- LiTlO (P4/nmm): rev-vdW-DF2 density 8.35 g/cm^3, decomposition energy (negative if stable) 48 meV per atom
- NaAgF4 (I4/mcm): DFT-r2SCAN density 4.35 g/cm^3, decomposition energy (negative if stable) -87 meV per atom, atomization energy per atom 3.13 eV atom⁻¹ [lab value: density = 4.23 g/cm³ (KBrF4 type, powder, X-ray density)]
- CaGa2N2 (P63/mmc): DFT-r2SCAN density 5.23 g/cm^3, decomposition energy (negative if stable) 9 meV per atom, atomization energy per atom 4.24 eV atom⁻¹
- AuTeCl7 (P-1): r2SCAN+D4 density 3.68 g/cm^3, decomposition energy (negative if stable) -16 meV per atom
- Ag5Fe3Al2S10 (Pm): DFT-r2SCAN density 4.27 g/cm^3
- CaBr2·2H2O (C2/m): r2SCAN+D3 density 2.64 g/cm^3, decomposition energy (negative if stable) 7 meV per atom
- Cu2HfTe3 (C2/m): DFT-PBE density 7.49 g/cm^3, decomposition energy (negative if stable) -32 meV per atom, atomization energy per atom 3.92 eV atom⁻¹
- Li3SrMnN3 (R-3): DFT-r2SCAN density 3.67 g/cm^3, decomposition energy (negative if stable) -21 meV per atom, atomization energy per atom 3.78 eV atom⁻¹
- BaHfWO6 (P312): DFT-r2SCAN density 6.95 g/cm^3, decomposition energy (negative if stable) 87 meV per atom, atomization energy per atom 6.81 eV atom⁻¹
- Ta2RuB2 (I4/mmm): DFT-r2SCAN density 12.32 g/cm^3, decomposition energy (negative if stable) 771 meV per atom, atomization energy per atom 6.91 eV atom⁻¹, total density of states (TDOS) at E_F 0.59 per eV per atom
- Ag2BaSiSe4 (I-42m): DFT-r2SCAN density 5.50 g/cm^3, decomposition energy (negative if stable) -29 meV per atom, atomization energy per atom 3.75 eV atom⁻¹ [lab value: density = 5.631 g/cm³ (tetragonal, calculated from X-ray cell)]
- MgCu2-type ScAl2: DFT-PBE density 3.01 g/cm^3, decomposition energy (negative if stable) -32 meV per atom, atomization energy per atom 4.15 eV atom⁻¹, total density of states (TDOS) at E_F 0.64 per eV per atom [lab value: density = 3.017 g/cm³ (X-ray density)]